DFT results

With r2SCAN, we obtain for the (111) K<sub>2</sub>HfO<sub>3</sub> surface (space group #26) (remark: perhaps lowered by a distortion) a surface energy of 0.7 J/m². Calculations on Na<sub>9</sub>Cu<sub>7</sub>O<sub>8</sub> (space group #38) with r2SCAN+U yield a bulk modulus of 49 GPa. With strained cells' levels (r2SCAN, without spin-orbit coupling), we obtain for CuTaWSe<sub>4</sub> (space group #31) (temperature: 600, bands: hse06, carriers: holes, doping: 19) a holes' deformation potential of 3.1 eV. With HSE06, we obtain for ZnGeAsP (space group Cc) (carriers: both) a complexity factor of the holes in HSE06 of 0.9, an assured complexity factor of the holes in HSE06 of 0.9, a least vertical distance from the holes' band to the next, near its edge, in HSE06 of 0.03 eV and a mean mass of the heavier carrier in HSE06 of 0.38 mₑ. With r2SCAN+U, we obtain for trititanium pentaoxide (space group #9) a bulk modulus of 192 GPa. Calculations on KIn<sub>4</sub>(PF<sub>6</sub>)<sub>4</sub>I (space group #79) with r2SCAN+rVV10 yield a formation energy of -2.6 eV per atom. With r2SCAN, we obtain for Al2SnSi2O8 (space group C2/c) a bulk modulus of 74 GPa. Calculations on TaVIr<sub>2</sub>Ge<sub>2</sub> (space group #122) with r2SCAN yield a net magnetic moment of 0.0 μB per atom. With evGW0, we obtain for LiBe<sub>2</sub>AlS<sub>4</sub> (space group #82) a calculated band gap of 5.2 eV. With r2SCAN, we obtain for Ti<sub>2</sub>WC<sub>3</sub> (space group #164) a density of 8.59 g/cm³, an energy above competing phases of 74 meV/atom, a cohesive energy of 7.37 eV/atom and a states at Fermi level of 0.27 per eV per atom. With HSE06, we obtain for CsTl4Al5Ge5O20 (space group P-4) (remark: without LO-TO splitting) a highest zone-center phonon frequency of 974 cm⁻¹. Calculations on Zr<sub>3</sub>Co<sub>3</sub>CuSnBi<sub>2</sub> (space group #44) with r2SCAN+rVV10 yield a net magnetic moment of 0.0 μB per atom. Calculations on LiMnAu<sub>6</sub> (space group #225) with r2SCAN yield a shear modulus of 21 GPa and a Young's modulus of 60 GPa. Calculations on Li2CdZnGa6As8 (space group Pmm2) with r2SCAN+rVV10 yield a bulk modulus of 69 GPa. Calculations on LaAsTe (space group #62) with r2SCAN+rVV10 yield a shear modulus of 39 GPa and a Young's modulus of 97 GPa. With r2SCAN, we obtain for Ta2WFe (space group Fm-3m) a bulk modulus of 219 GPa. Calculations on PbTe<sub>2</sub> (space group #140) with r2SCAN+rVV10 yield a formation energy of -0.3 eV per atom. Calculations on Ba<sub>2</sub>AgP (space group #166) with r2SCAN+rVV10 yield a volume of 38 Å³ per atom. Calculations on ZnInSbTe (space group #9) with G₀W₀@r2SCAN (with r2SCAN's spin-orbit coupling added) yield a calculated least direct gap by G0W0 with spin-orbit coupling of 0.94 eV and a calculated excess of the least direct gap over the band gap by G0W0 with spin-orbit coupling of 0.00 eV. Calculations on HfTiNb<sub>4</sub>O<sub>8</sub>N<sub>4</sub> (space group #7) with HSE06 yield a calculated least direct gap of 3.05 eV, a calculated band gap with spin-orbit coupling of 2.97 eV, a density of 6.78 g/cm³ and an energy above competing phases of 17 meV/atom. With r2SCAN, we obtain for Mg<sub>6</sub>Pt<sub>3</sub>Sn (space group #123) a formation energy of -0.6 eV per atom. Calculations on DyScZn<sub>2</sub>Ga<sub>2</sub> (space group #156) with PBEsol yield a bulk modulus of 89 GPa. With r2SCAN, we obtain for Tl<sub>2</sub>Pd<sub>3</sub>PtSe<sub>6</sub> (space group #166) an electron mass in the lightest direction of 0.38 mₑ, an electron mass in the heaviest direction of 0.59 mₑ, an electrons' distance to the next band at their edge of 0.39 eV, an electrons' least distance to the next band, among the states near their edge of 0.30 eV, a distance from the electrons' edge to the other spin's of 0.00 eV and a hole mass in the lightest direction of 0.47 mₑ. Calculations on the (110) Ag<sub>2</sub>CdTiS<sub>4</sub> surface (space group #31) with r2SCAN+rVV10 yield a surface energy of 0.4 J/m². Calculations on thortveitite-type indium digermanate with HSE06 yield a net magnetic moment of 0.0 μB per atom. Calculations on CrVO<sub>2</sub>(OH)<sub>2</sub> (space group #12) with r2SCAN+rVV10 yield a shear modulus of 47 GPa and a Young's modulus of 125 GPa. With a calculation of effective masses (r2SCAN on HSE06's structure, without spin-orbit coupling), we obtain for lithium metagallate (space group #33) a distance from the electrons' edge to the other spin's of 0.00 eV, an electrons' distance to the next band at their edge of 3.43 eV, a holes' least distance to the next band, among the states near their edge of 0.01 eV, a hole mass in the lightest direction of 0.95 mₑ, a hole mass in the heaviest direction of 4.30 mₑ and a distance from the holes' edge to the other spin's of 0.00 eV. With r2SCAN, we obtain for 6R-calcium digermanide a root-mean-square Fermi velocity of 3.99 10⁵ m/s, a plasma frequency along a of 1.53 eV, a plasma frequency along b of 1.53 eV and a plasma frequency along c of 1.33 eV. With HSE06, we obtain for LaNb<sub>3</sub>O<sub>6</sub> (space group #182) a net magnetic moment of 0.0 μB per atom. With r2SCAN, we obtain for HfZrRu<sub>2</sub>Te<sub>2</sub> (space group #115) a shear modulus of 67 GPa and a Young's modulus of 175 GPa. Calculations on Si(BO<sub>3</sub>)F (space group #146) with GW (G₀W₀@r2SCAN) yield a calculated band gap of 10.4 eV. Calculations on Mo3SBr3 (space group R-3) with r2SCAN yield a volume of 25 Å³ per atom.